Computed values

When a Ga atom (bonded to 5 O; 3.38 Å from the defect) at interstitial H (charge -1; as H on metal; nearest metals Zn at 1.8 Å, In at 1.9 Å, Ga at 2.6 Å, Zn at 2.7 Å and Ga at 3.4 Å) in amorphous InGaZnO4 of low density (5.53 g/cm³) is calculated with LAK on r²SCAN geometries (remark: such values missed their lab check; a learned potential made the glass; usually not the lowest form at this charge), the ⁷¹Ga quadrupole coupling C_Q (eQV_zz/h) is -20.6 MHz.